{"compound": "(hexafluoroacetylacetonato)(vinyltrimethylsilane)copper adsorbed on bare Cu(111)", "system": "coverage 0.67 per nm², intact", "method": "r2SCAN+rVV10", "remark": "partly dissociated, with a bond stretched by over 18%", "d(Cu_ads–Cu_surf), shortest [Å]": 2.45, "minimum O-Cu distance between adsorbate O and surface Cu [Å]": 2.19, "largest Cu-O bond length change, adsorbed minus free molecule [Å]": 0.446, "largest Cu-C bond length change, adsorbed minus free molecule [Å]": 0.146, "largest change in C-C bond length on adsorption [Å]": -0.022}
{"compound": "Cu(cod) adsorbed on Al-terminated θ-CuAl2(001)", "system": "cod: 1,5-cyclooctadiene", "method": "rev-vdW-DF2", "shortest Cu_ads–Cu_surf distance [Å]": 2.36, "nearest surface Al distance from adsorbate Cu [Å]": 2.56, "nearest surface Al distance from adsorbate C [Å]": 2.04, "longest C–C bond in the adsorbed species [Å]": 1.55, "length of the longest Cu-C bond within the adsorbed species [Å]": 2.15}